Computed values

Task: estimate the RPBE//rev-vdW-DF2 result for Al(CH2CHCH2)(CH3) adsorbed on Al/Ni-terminated NiAl(110) (remark: the same calculation in rev-vdW-DF2 missed its lab check).
Answer: formation energy relative to Al(s), CH4(g) and H2(g) 3.81 eV

Task: estimate the r²SCAN+rVV10//rev-vdW-DF2 result for MoO2N(ads) on β-Mo2N(001) (Mo/N-term.) (remark: the same calculation in rev-vdW-DF2 missed its lab check).
Answer: formation energy relative to Mo(s), NH3(g), H2O(g) and H2(g) -2.04 eV

Task: estimate the HISS result for interstitial H near the interface of amorphous SiO2 on amorphous InGaZnO4 (1.9 Å into the amorphous InGaZnO4 from interface 2, bonded to 1 O at charge +1, bonded to 1 Zn at charge -1, Fermi level at the VBM of amorphous InGaZnO4, against H2 molecules) (remark: one site in one model; the H stays a proton, with its electrons on the stack's own atoms; not checked against measurements).
Answer: formation energy of the defect with charge q = 0 1.22 eV

Q: What does r²SCAN+rVV10//rev-vdW-DF2 give for SiH3SiH2 adsorbate on the silicon-terminated (112) face of tetragonal-phase WSi2 (remark: the same calculation in rev-vdW-DF2 missed its lab check)?
A: The formation energy w.r.t. SiH4(g) + H2(g) is -1.01 eV.

Q: What does RPBE//rev-vdW-DF2 give for MoBr2 on the (321) surface of molybdenum (remark: the same calculation in rev-vdW-DF2 missed its lab check; some starts fell apart, so it may be short-lived)?
A: The formation energy relative to Mo(s), HBr(g) and H2(g) is -3.43 eV.

Q: What does rev-vdW-DF2 give for CH2N on the (111) surface of copper (remark: this method missed its lab check)?
A: The E_form (ref. CH4(g), NH3(g), H2(g)) is 2.07 eV.

Q: What does rev-vdW-DF2 give for SiFI2 on Si-terminated Mo3Si(110) (remark: this method missed its lab check)?
A: The formation energy relative to HF(g), SiH4(g), HI(g) and H2(g) is -4.63 eV.

Q: What does RPBE//rev-vdW-DF2 give for Rh(cyclo[CCHCHCHCH])(C2H4)2 adsorbed on Al/Rh-terminated RhAl(110) (remark: the same calculation in rev-vdW-DF2 missed its lab check)?
A: The formation energy relative to Rh(s), CH4(g) and H2(g) is 12.07 eV.

Task: estimate the HSE06 result for hydrogen-occupied oxygen vacancy (one H) in a-In-Ga-Zn-O, metal atomic ratio In:Ga:Zn = 1:4:1 (mean of 3 sites with 2 Ga + 1 Zn neighbors, EF = E_CBM, relative to ½O2 and ½H2) (remark: a learned potential made the glass; not checked against measurements; some of its traps are shallow in r2SCAN, and may ionise in a larger cell).
Answer: formation energy at charge -1 4.59 eV

Task: estimate the r²SCAN+rVV10//rev-vdW-DF2 result for NH2NH* on Ru(0001) at an acac precoverage of 1.9 nm⁻² (1.59 nm² cell, acac: acetylacetonate) (remark: the same calculation in rev-vdW-DF2 missed its lab check on clean surfaces).
Answer: formation energy w.r.t. NH3(g) + H2(g) 0.29 eV

Task: estimate the rev-vdW-DF2 result for SiN adsorbed on Co/Si-terminated CoSi(100) (remark: this method missed its lab check).
Answer: E_form (ref. NH3(g), SiH4(g), H2(g)) -0.09 eV

Task: estimate the optB88-vdW//rev-vdW-DF2 result for Al(CH3CH(CH2)CH3)Cl adsorbed on Al-terminated γ-TiAl(110) (remark: the same calculation in rev-vdW-DF2 missed its lab check).
Answer: formation energy relative to Al(s), CH4(g), HCl(g) and H2(g) -0.16 eV

Q: What does HSE06 give for H interstitial defect in a low-density amorphous InGaZnO4 network (5.53 g cm⁻³) (mean over 3 sites with 3 In around the hydroxyl's O, Fermi level at the conduction band minimum, against ½H2) (remark: a learned potential made the glass; not checked against measurements)?
A: The formation energy at charge +1 is -0.58 eV.

Q: What does DD-PBE0 give for Cl_O in amorphous In-Ga-Zn-O (In:Ga:Zn = 1:3:6) (Fermi level at the conduction band edge, reference states ½Cl2 and ½O2, oxygen site with original nearest neighbors Ga (1.83 Å) and Zn (1.94, 1.94, 2.40 Å)) (remark: a learned potential made the glass; not checked against measurements; one site in one model; includes a lasting rearrangement of the glass)?
A: The formation energy at charge -1 is 3.35 eV.

Task: estimate the HISS result for interstitial O in amorphous In-Ga-Zn oxide (In:Ga:Zn = 2:1:2) (at a site where it rests at charge 0 as a peroxide ion, with O bonded to Zn at 1.95 Å, In at 2.14 Å, and O bonded to In at 2.17 Å, In at 2.34 Å, Fermi level at the conduction band minimum, against ½O2) (remark: a learned potential made the glass; not checked against measurements, and a related check on crystals missed; one site in one model).
Answer: formation energy at charge 0 0.71 eV and formation energy at charge -2 -1.08 eV

Q: What does RPBE//rev-vdW-DF2 give for cyclo[CH2CH2CHCHCH] adsorbed on Hf/N-terminated HfN(100) (remark: the same calculation in rev-vdW-DF2 missed its lab check; the program warned about an electronic state)?
A: The formation energy w.r.t. CH4(g) + H2(g) is 5.53 eV.

Q: What does rev-vdW-DF2 give for SiICH2CHCH2 adsorbed on Ni/Si-terminated NiSi(010) (axes b < a < c) (remark: this method missed its lab check)?
A: The formation energy relative to CH4(g), SiH4(g), HI(g) and H2(g) is -0.34 eV.

Task: estimate the DD-PBE0 result for interstitial O in amorphous Ga-Zn oxide (Ga:Zn = 2:1) (at a site where it rests at charge 0 as a peroxide ion, with O bonded to Ga at 1.86 Å, Ga at 1.92 Å, and O bonded to Ga at 2.04 Å, Zn at 2.11 Å, Fermi level at the conduction band minimum, against ½O2) (remark: a learned potential made the glass; not checked against measurements, and a related check on crystals missed; a single hole may be bound too weakly; one site in one model; a lower form of another sort isn't counted).
Answer: formation energy at charge -1 -0.85 eV

Q: What does r²SCAN+rVV10//rev-vdW-DF2 give for Cp adsorbed on Si-terminated hexagonal MoSi2(10-11) (remark: the same calculation in rev-vdW-DF2 missed its lab check)?
A: The formation energy w.r.t. CH4(g) + H2(g) is 6.03 eV.

Q: What does RPBE//rev-vdW-DF2 give for Co(PF3)2 on Co/Si-terminated CoSi2(110) (remark: the same calculation in rev-vdW-DF2 missed its lab check)?
A: The formation energy relative to Co(s), HF(g), PH3(g) and H2(g) is -3.32 eV.

Q: What does rev-vdW-DF2 give for surface-bound CNH2 on aluminum-terminated θ-CuAl2(001) (remark: this method missed its lab check)?
A: The E_form (ref. CH4(g), NH3(g), H2(g)) is 1.72 eV.

Q: What does RPBE//rev-vdW-DF2 give for CH2NH2 on the (111) surface of rhodium (remark: the same calculation in rev-vdW-DF2 missed its lab check)?
A: The E_form (ref. CH4(g), NH3(g), H2(g)) is 1.07 eV.

Task: estimate the HISS result for an O vacancy near the interface of SiO2 on Si(001) (0.2 Å into the Si from interface 2, at a site bonded to 2 Si, Fermi level at the VBM of Si, against O2 molecules) (remark: one site in one model; not checked against measurements).
Answer: formation energy of the defect with charge q = +2 6.17 eV, formation energy of the defect with charge q = +1 6.11 eV and formation energy of the defect with charge q = 0 5.22 eV

Q: What does HISS give for N on O's site in amorphous In-Zn oxide (In:Zn = 5:1) (at an O site originally bonded to Zn at 1.97 Å, Zn at 2.01 Å, In at 2.16 Å, In at 2.18 Å, Fermi level at the conduction band minimum, against ½N2 and ½O2) (remark: a learned potential made the glass; not checked against measurements, and a related check on crystals missed; a single hole may be bound too weakly; one site in one model)?
A: The formation energy at charge 0 is 5.10 eV.

Task: estimate the DD-PBE0 result for a-In-Ga-O (In:Ga = 2:1) containing an F_i defect (fluoride bridging three In atoms when the charge is -1, In–F bonds 2.21 Å, 2.22 Å and 2.65 Å long, EF at the conduction band bottom, F chemical potential taken from ½F2) (remark: a learned potential made the glass; not checked against measurements; one site in one model; includes a lasting rearrangement of the glass).
Answer: formation energy at charge -1 -3.52 eV

Task: estimate the optB88-vdW//rev-vdW-DF2 result for atomic H adsorbed on Si-terminated C54-TiSi2(111) precovered with 10.3 Cl per nm² (1.36 nm² cell) (remark: the same calculation in rev-vdW-DF2 missed its lab check on clean surfaces; the surface itself rearranges; the layer rearranges into a lower form than its reference; an adsorbed state may be short-lived; the layer has a lower arrangement that the search missed; may include a further rebuilding of the surface).
Answer: energy of formation from H2(g) -0.24 eV and shift in adsorption energy vs. the clean surface (positive if weaker) 0.00 eV

Task: estimate the rev-vdW-DF2 result for Ti(CH3)2 adsorbed on Si-terminated TiSi(210) (axes b < c < a) (remark: this method missed its lab check).
Answer: formation energy relative to Ti(s), CH4(g) and H2(g) 0.41 eV

Q: What does HISS give for interstitial O2 in a-InGaZnO with In:Ga:Zn = 5:1:3 (at a site beside a void where it rests at charge -1 as a superoxide ion, with O bonded to In at 2.46 Å, and O bonded to Zn at 2.09 Å, Zn at 2.16 Å, Fermi level at the conduction band minimum, against O2 gas) (remark: a learned potential made the glass; not checked against measurements, and a related check on crystals missed; without dispersion; one site in one model)?
A: The formation energy at charge -1 is -0.07 eV and the formation energy at charge -2 is -0.63 eV.

Task: estimate the r²SCAN+rVV10 result for a near-interface hydrogen interstitial in a-HfO2/ML-MoS2 (0.3 Å into the monolayer MoS2 from interface 1, bonded to 1 O at charge +1, bonded to 1 Hf at charge -1, Fermi level at the VBM of monolayer MoS2, against H2 molecules) (remark: one site in one model; its depth differs with its charge; not checked against measurements).
Answer: formation energy of the defect with charge q = -1 2.39 eV

Task: estimate the r²SCAN result for an interstitial O2 molecule in amorphous In-Ga-Zn oxide (In:Ga:Zn = 1:1:4) (at a site beside a void where it rests at charge 0 as a triplet O2 molecule, with O bonded to no metal, and O bonded to no metal, Fermi level at the conduction band minimum, against O2 gas) (remark: a learned potential made the glass; not checked against measurements, and a related check on crystals missed; without dispersion; one site in one model; in a larger cell the conduction band may take its electrons).
Answer: formation energy at charge -2 -0.53 eV

Q: What does RPBE//rev-vdW-DF2 give for CH3CH adsorbed on Si-terminated HfSi(210) (axes b < c < a) (remark: the same calculation in rev-vdW-DF2 missed its lab check)?
A: The formation energy w.r.t. CH4(g) + H2(g) is 1.86 eV.

Task: estimate the r²SCAN+rVV10//rev-vdW-DF2 result for cyclo-CCCHCHCH_ads at the Al/Sc-terminated Al3Sc(111) surface (remark: the same calculation in rev-vdW-DF2 missed its lab check).
Answer: formation energy w.r.t. CH4(g) + H2(g) 6.00 eV